Calculated properties

compound, system, theory, remark, molecular ΔE_ads (negative for binding) [eV]
amorphous SiO2 with 4.1 OH per nm², "HfI4 adsorbed on a full inhibitor layer of acetic acid (bound by AcOH + OH* → C2H3O2* + H2O; 3.4 per nm²), 1.45 nm² cell", optB88-vdW//r²SCAN+rVV10, not checked against measurements; one patch of a glass that a learned potential made; the slab has a lower form, -1.50
amorphous Si₃N₄ with surface densities of 4.3 NH₂ and 4.3 NH per nm², "MoCl5 adsorbed on a full inhibitor layer of pinacolborane (bound by HBpin + H* → BC6H12O2* + H2; 1.7 per nm²), less one molecule per cell,, 1.16 nm² supercell", optB88-vdW//r²SCAN+rVV10, not checked against measurements; one patch of a glass that a learned potential made; the slab has a lower form, -1.76